First-principles data

LDA (VWN) predicts that L10 VPt (+1% (001) biaxial strain) has a DOS near E_F (about ±0.2 eV) of 0.768 states/eV per atom and an average v_F of 4.172 10⁵ m/s.

MS-B86bl predicts that L11 PdAg (space group R-3m) has a cell volume per atom of 16 Å³/atom.

r2SCAN+D3(BJ)-ATM predicts that Ba3WO6 (space group C2/m) has a hole effective mass (harmonic mean over directions) of 1.879 mₑ.

DFT-PBEsol predicts that K3As (space group P63/mmc) (remark: without LO-TO splitting) has an ω_max(Γ) of 140 cm⁻¹.